Simulation summary

| crystal | case | functional | total spin population on the Al atoms [electrons] | total spin population on the O atoms [electrons] |
|---|---|---|---|---|
| sapphire (aluminum oxide) | V$_{\mathrm{O}}$–V$_{\mathrm{O}}$, charge state -1, total spin 1/2, approximate point group Ci (-1) | PBEsol on HSE06 geometries | 0.73 | 0.27 |